| Formula | Space group | Case | Theory | Remark | E_f [eV] |
|---|---|---|---|---|---|
| Ag7Al | P-1 | V_{Ag}⁰ (site 3 of 4), Ag-rich environment, 24 atoms per supercell | PBEsol | - | 0.9 |
| HfZr3Al2C2 | P3m1 | V_{Al}⁰ (next to 6 Al and 6 Zr), 32-atom simulation cell, with respect to the elemental phases | LAK | doubtful: it includes the strain energy of another functional's geometry | 2.7 |
| Hf4Nb2Al3C3 | C2/c | neutral C interstitial, 24-atom cell, from the pure elements | PBEsol | doubtful: the cell, or its vacuum, may be too small for this result | 1.1 |
| NbMo2RuN4 | P3m1 | neutral Ru-on-Mo antisite (site 2 of 2), 32-atom cell, from the pure elements | SevenNet-l3i5 (machine-learned potential) | - | 1.0 |
| Sn3Ge2Se10 | P-1 | neutral Se vacancy (site 4 of 5), 30-atom cell, from the pure elements | rVV10 | - | 0.6 |
| Pd3Pt5Si2Ge6 | Pm | V_{Pt}⁰ (next to 4 Ge, 2 Pd, 2 Pt and 2 Si), 32-atom simulation cell, with respect to the elemental phases | HSE06 | doubtful: it includes the strain energy of another functional's geometry | 1.8 |
| Au5GaSn4 | P1 | Sn_{Au}⁰ (site 5 of 5), 30-atom simulation cell, with respect to the elemental phases | optB88-vdW | doubtful: it includes the strain energy of another functional's geometry | 1.1 |
| Au3Ag7Al | P3 | V_{Ag}⁰ (next to 9 Ag and 3 Au), 33-atom simulation cell, with respect to the elemental phases | TM | doubtful: it includes the strain energy of another functional's geometry | 1.1 |
| SnGeSi2O8 | P-4 | neutral Si vacancy, 48-atom cell, from the pure elements | r2SCAN+D3(BJ)-ATM | doubtful: it includes the strain energy of another functional's geometry | 15.4 |
| TiPdTe4 | P-3m1 | Ti_{Pd}⁰, 24-atom simulation cell, with respect to the elemental phases | HSE06 | doubtful: it includes the strain energy of another functional's geometry | -0.8 |
| MnC6N6H8O2 | C2/m | V_{H}⁰ (site 3 of 3), 46-atom simulation cell, with respect to the elemental phases | optB88-vdW | doubtful: it includes the strain energy of another functional's geometry | 2.2 |
| Hf2Ti3Nb3C4 | P3m1 | Hf_{Nb}⁰ (site 1 of 3), 48-atom simulation cell, with respect to the elemental phases | r²SCAN | - | -0.3 |
| Hg2Zn4STe5 | Cm | V_{Zn}⁰ (site 4 of 4), 36-atom simulation cell, with respect to the elemental phases | HSE06 | doubtful: it includes the strain energy of another functional's geometry | 3.4 |
| Al3N2As | P3m1 | neutral N vacancy (site 1 of 4), 48-atom cell, from the pure elements | HSE06 | doubtful: it includes the strain energy of another functional's geometry | 3.6 |
| LaIr2GeSi | I4mm | V_{Ir}⁰, 25-atom simulation cell, with respect to the elemental phases | PET-OMat-S (machine-learned potential) | - | 1.8 |
| La2Ir3ZnGe4 | C222 | V_{La}⁰, 30-atom simulation cell, with respect to the elemental phases | r2SCAN+SOC | doubtful: it includes the strain energy of another functional's geometry | 4.4 |
| Ta3Fe | Pm-3n | V_{Fe}⁰, Fe-rich environment, 32 atoms per supercell | PET-OMat-S (machine-learned potential) | - | 2.8 |
| TiAl | I41/amd | neutral Al vacancy, 36-atom cell, Ti-rich | r²SCAN | - | 2.2 |
| MgB2S4 | I4/m | V_{S}⁰, 56-atom simulation cell, with respect to the elemental phases | LDA | doubtful: it includes the strain energy of another functional's geometry | 4.0 |
| SnSiGe2 | P1 | Si_{Ge}⁰ (site 6 of 8), 32-atom simulation cell, with respect to the elemental phases | mBEEF | doubtful: it includes the strain energy of another functional's geometry | 0.1 |
| Mn2AuS4 | Fd-3m | neutral Mn-on-Au antisite, 28-atom cell, from the pure elements | HSE06 | doubtful: it includes the strain energy of another functional's geometry | -2.3 |
| SbS | P-3m1 | V_{Sb}⁰ (site 1 of 3), Sb-rich environment, 36 atoms per supercell | LDA | doubtful: it relaxed to a cell whose proportions differ from the given one's by over 8% | 1.2 |
| Fe5Co3Pt8 | Pm | neutral Pt vacancy (site 6 of 8), 32-atom cell, from the pure elements | r²SCAN | - | 2.4 |
| TiSnPt2Se8 | C2/m | Pt_{Se}⁰ (site 3 of 4), 24-atom simulation cell, with respect to the elemental phases | HSE06 | doubtful: it includes the strain energy of another functional's geometry | 1.1 |
| LaNi3GaB | P-31m | V_{La}⁰ (next to 6 B, 2 La and 12 Ni), 36-atom simulation cell, with respect to the elemental phases | PBEsol | - | 1.7 |
| AgSn2 | I4/mmm | neutral Sn vacancy, 27-atom cell, Ag-rich | LDA | doubtful: it includes the strain energy of another functional's geometry | 1.1 |
| Mg5Sc3 | Cmmm | neutral Mg vacancy (site 3 of 3), 32-atom cell, Mg-rich | PET-OMAD-S (machine-learned potential) | - | 1.2 |
| AgCuAl6 | Fm-3m | Al_{Cu}⁰, 32-atom simulation cell, with respect to the elemental phases | LDA | doubtful: it includes the strain energy of another functional's geometry | -0.1 |
| ZrCuSn | P63mc | neutral Zr vacancy, 36-atom cell, from the pure elements | vdW-DF3-opt2 | doubtful: it includes the strain energy of another functional's geometry | 1.5 |
| ZrFeZn4 | F-43m | neutral Zr vacancy, 24-atom cell, from the pure elements | optB88-vdW | doubtful: it includes the strain energy of another functional's geometry | 2.3 |
| Y3ZrIr8 | Cm | V_{Ir}⁰ (site 2 of 4), 36-atom simulation cell, with respect to the elemental phases | PBEsol | - | 2.4 |
| Cd2Sn2As3Sb | C2 | neutral Sn vacancy, 32-atom cell, from the pure elements | HSE06 | doubtful: it includes the strain energy of another functional's geometry | 1.2 |